Formula; Symmetry; Case; Theory; Remark; Result; observed
Mo2SeTe3; P3m1; +2% uniaxial strain along [11-20]; r²SCAN+rVV10; -; lowest optical-branch frequency at the BZ center (negative for an imaginary mode) 23.40 cm-1; -
niobium iron antimonide half-Heusler; -; -; PBEsol; -; lowest optical-branch frequency at the BZ center (negative for an imaginary mode) 211.4 cm-1; -
InGaSe2; P-3m1; biaxial ε∥ = +2.4%, (0001) plane; PET-OMAD-S+D3(BJ) (machine-learned potential); -; lowest optical-branch frequency at the BZ center (negative for an imaginary mode) 22.36 cm-1; -
Al2SeS; P-6m2; biaxial ε∥ = -1.5%, (0001) plane; PET-OMAD-S+D3(BJ) (machine-learned potential); -; lowest optical-branch frequency at the BZ center (negative for an imaginary mode) -32.23 cm-1; -
Sc5Al2N7; R-3m; -; MACE-MPA-0 (machine-learned potential); -; lowest optical-branch frequency at the BZ center (negative for an imaginary mode) 90.91 cm-1; -
GaAl2Sb2As; Imm2; -; MACE-MPA-0 (machine-learned potential); -; lowest optical-branch frequency at the BZ center (negative for an imaginary mode) 68.72 cm-1; -
wurtzite boron monophosphide; -; biaxially strained by +1% in the (0001) plane, cell otherwise fixed; PET-OMat-S (machine-learned potential); -; lowest optical-branch frequency at the BZ center (negative for an imaginary mode) 219.6 cm-1; -
MoPt2-type VNi2; -; +2% [100] uniaxial strain, lateral dimensions fixed; MEAM (force field); doubtful: it relaxed to a cell whose proportions differ from the given one's by over 8%; lowest optical-branch frequency at the BZ center (negative for an imaginary mode) 208.9 cm-1; -
CaMg2As2; P-3m1; -; PBEsol; -; "lowest optical-branch frequency at the BZ center (negative for an imaginary mode) 110.6 cm-1; relative permittivity εr (electronic contribution, averaged over directions) 9.152"; -
germanium disulphide; I-42d; -; optB88-vdW; doubtful: it relaxed to a cell whose proportions differ from the given one's by over 8%; lowest optical-branch frequency at the BZ center (negative for an imaginary mode) 97.48 cm-1; -
ZrSi7C8; Pm; -; PET-OMAD-S+D3(BJ) (machine-learned potential); -; lowest optical-branch frequency at the BZ center (negative for an imaginary mode) 109.0 cm-1; -
GaYBi2; P3m1; -; MACE-MPA-0 (machine-learned potential); -; lowest optical-branch frequency at the BZ center (negative for an imaginary mode) 19.27 cm-1; -
tricadmium diphosphide; P-3m1; -; PET-MAD-S 1.6 (machine-learned potential); -; lowest optical-branch frequency at the BZ center (negative for an imaginary mode) 59.46 cm-1; -
barium boride; Pm-3m; biaxial ε∥ = +1.5%, (111) plane; PBEsol; -; lowest optical-branch frequency at the BZ center (negative for an imaginary mode) 171.5 cm-1; -
SrAl2Te4; I422; constrained to the BaAl2Te4 lattice; PBEsol; -; lowest optical-branch frequency at the BZ center (negative for an imaginary mode) 37.22 cm-1; -
Sr2TiSnO6; P4/mmm; -; MACE-MPA-0 (machine-learned potential); -; lowest optical-branch frequency at the BZ center (negative for an imaginary mode) -212.1 cm-1; -
NiAs-type nickel monoantimonide; -; +2% [0001] uniaxial strain, lateral dimensions fixed; MACE-MPA-0 (machine-learned potential); -; lowest optical-branch frequency at the BZ center (negative for an imaginary mode) 115.5 cm-1; -
GeSnO4; P21/c; biaxial ε∥ = -0.8%, (001) plane; PBE; -; lowest optical-branch frequency at the BZ center (negative for an imaginary mode) 127.3 cm-1; -
GaAl2N3; P3m1; -; CHGNet 0.3.0+D3(BJ) (machine-learned potential); -; lowest optical-branch frequency at the BZ center (negative for an imaginary mode) 124.7 cm-1; -
SnBi2Te4; -; sheet; PBE; -; lowest optical-branch frequency at the BZ center (negative for an imaginary mode) 25.05 cm-1; -
Cd2ZnSeTe2; P3m1; -; Stillinger-Weber (force field); -; lowest optical-branch frequency at the BZ center (negative for an imaginary mode) 25.71 cm-1; -
In2PSb; P-4m2; -; PET-MAD-S 1.6 (machine-learned potential); -; lowest optical-branch frequency at the BZ center (negative for an imaginary mode) 38.47 cm-1; -
molybdenum(IV) selenide; -; 2D form, uniaxially strained in-plane by -2.4%, normal to a shortest lattice vector; Stillinger-Weber (force field); -; lowest optical-branch frequency at the BZ center (negative for an imaginary mode) 166.4 cm-1; -
Ca3AsSb; Pm-3m; +2.4% [110] uniaxial strain, lateral dimensions fixed; PBEsol; -; lowest optical-branch frequency at the BZ center (negative for an imaginary mode) -68.36 cm-1; -
CoRuAl2; P4/mmm; -; PET-OMat-S (machine-learned potential); -; lowest optical-branch frequency at the BZ center (negative for an imaginary mode) 174.8 cm-1; -
Mg2PdAg; P4/mmm; +3.6% biaxial strain in the (110) plane, other dimensions held; PET-OMat-S (machine-learned potential); -; lowest optical-branch frequency at the BZ center (negative for an imaginary mode) 74.05 cm-1; -
hexagonal La2O3; P-3m1; +1.5% biaxial strain in the (0001) plane; PBE+D3(BJ); -; lowest optical-branch frequency at the BZ center (negative for an imaginary mode) 105.1 cm-1; -
Lu2TaPO8; Cm; -; SevenNet-l3i5 (machine-learned potential); -; lowest optical-branch frequency at the BZ center (negative for an imaginary mode) -414.3 cm-1; -
Co3Ni2Ag; P-3m1; -; SevenNet-l3i5 (machine-learned potential); -; lowest optical-branch frequency at the BZ center (negative for an imaginary mode) 44.04 cm-1; -
tetragonal tungstia; P4/nmm; biaxially strained by -3% in the (001) plane, cell otherwise fixed; r2SCAN; -; lowest optical-branch frequency at the BZ center (negative for an imaginary mode) -188.4 cm-1; -
wurtzite AlN; P63mc; +3% biaxial strain in the (0001) plane, other dimensions held; r2SCAN; -; "lowest optical-branch frequency at the BZ center (negative for an imaginary mode) 254.5 cm-1; relative permittivity εr (electronic contribution, averaged over directions) 4.306"; unstrained AlN (P63mc): electronic permittivity 4.6
Zr2Mo2C3Si; P63mc; -; PBEsol; -; lowest optical-branch frequency at the BZ center (negative for an imaginary mode) 62.84 cm-1; -